[rev-vdW-DF2//r2SCAN+rVV10] hydroxylated α-cristobalite SiO2(101) with 4.9 single silanols per nm², etch step (*CH2)(*O)2SiF + H(g) → (*O)2SiHF + *CH2• (H• breaking the Si-C back bond, from the Si side; CH2 in place of one of the site's O neighbours), 1.63 nm^2 surface supercell (remark: not checked against measurements): adsorption energy before reaction (negative if bound) = -0.06 eV, reaction energy (from the separated reactants to the product) = 0.36 eV
[rev-vdW-DF2//r2SCAN+rVV10] Cl-terminated Si(100)-(2×1) (one Cl per dimer atom), etch step (*Si)2(*SiCl)SnCl + HCl(g) → (*Si)(*SiCl)SnCl2 + *SiH (HCl breaking the Sn-Si back bond; Sn in place of the reacting Si atom), supercell cross-section 1.18 nm² (remark: not checked against measurements): adsorption energy before reaction (negative if bound) = -0.19 eV, reaction energy (from the separated reactants to the product) = 0.18 eV
[RPBE//r2SCAN+rVV10] bare amorphous HfO2, ligand transfer O* + COCl2 → O-COCl* + Cl*, which hands Cl to a top Hf atom (originally bonded to 5 O), 1.19 nm² cell (remark: not checked against measurements; one patch of a glass that a learned potential made): adsorption energy before reaction (negative if bound) = 0.01 eV, reaction energy (from the separated reactants to the product) = -1.96 eV, reaction energy (from the separated reactants to the product, at the best site found) = -2.35 eV
[rev-vdW-DF2//r2SCAN+rVV10] bare Si0.5Ge0.5(100), with buckled dimers (p(2×2)), etch step CCl4(g) → CCl2 (near the surface, with no covalent bond to it) + Cl (on 1 Ge) + Cl (on 1 Si) (CCl4 breaking its C-Cl bond), supercell cross-section 1.22 nm² (remark: not checked against measurements; one random arrangement of the alloy): adsorption energy before reaction (negative if bound) = -0.44 eV, reaction energy (from the separated reactants to the product) = -1.40 eV